{"formula": "Cs2WSBr5", "sg": "I4mm", "case": "N substituting for S, 1 in 4", "xc": "HSE06", "average DOS within approximately ±0.4 eV of the Fermi level [states/eV per atom]": 0.247}
{"formula": "cubic MgScIrNi", "sg": "F-43m", "case": "Fe_Ir defect, 1 of 8 replaced", "xc": "GGA-PBEsol", "average DOS within approximately ±0.4 eV of the Fermi level [states/eV per atom]": 0.522}
{"formula": "triclinic Ca6GaAu7", "sg": "P1", "case": "two solute atoms far from each other", "xc": "GGA-PBEsol", "average DOS within approximately ±0.4 eV of the Fermi level [states/eV per atom]": 0.481}
{"formula": "tetragonal RuNi6Zn", "sg": "P4/mmm", "xc": "LDA", "average DOS within approximately ±0.4 eV of the Fermi level [states/eV per atom]": 1.420}
{"formula": "rock salt TaC", "case": "Rh_Ta defect, 1 of 16 replaced", "xc": "vdW-DF2", "average DOS within approximately ±0.4 eV of the Fermi level [states/eV per atom]": 0.400}
{"formula": "monoclinic MoRu3Ni4", "sg": "Cm", "xc": "HISS", "average DOS within approximately ±0.4 eV of the Fermi level [states/eV per atom]": 0.672}
{"formula": "hexagonal Ti2InN", "sg": "P63/mmc", "case": "Ga_In defect, 1 of 8 replaced", "xc": "GGA-PBEsol", "average DOS within approximately ±0.4 eV of the Fermi level [states/eV per atom]": 0.508}
{"formula": "orthorhombic Ti5Pd", "sg": "Cmmm", "case": "vanadium-for-titanium substitution (site 2 of 3), 1 of 20 replaced", "xc": "SOGGA", "average DOS within approximately ±0.4 eV of the Fermi level [states/eV per atom]": 1.451}
{"formula": "LaZrGe", "sg": "P4/nmm", "case": "neutral Zr interstitial, 24-atom cell", "xc": "r²SCAN", "average DOS within approximately ±0.4 eV of the Fermi level [states/eV per atom]": 0.903}
{"formula": "KTiF2Cl2", "sg": "P4/mmm", "case": "Ba substituting for K, 1 in 4", "xc": "GGA-PBEsol", "average DOS within approximately ±0.4 eV of the Fermi level [states/eV per atom]": 0.379, "spin polarization ratio near the Fermi energy [%]": 98.25, "total spin moment per cell [μB]": 5, "maximum spin magnetic moment on a single atom [μB]": 0.915}
{"formula": "triclinic La7Pt28Al19Sn2", "sg": "P1", "case": "two dopants in close proximity", "xc": "r²SCAN", "average DOS within approximately ±0.4 eV of the Fermi level [states/eV per atom]": 0.277, "pair binding energy (negative = bound) [eV]": -1.314}
{"formula": "hexagonal CoCuIn2", "sg": "P6/mmm", "case": "In_Co× defect, periodic cell with 36 atoms", "xc": "LDA", "average DOS within approximately ±0.4 eV of the Fermi level [states/eV per atom]": 0.673, "spin polarization ratio near the Fermi energy [%]": -45.37, "total spin moment per cell [μB]": 6.476, "maximum spin magnetic moment on a single atom [μB]": 0.904}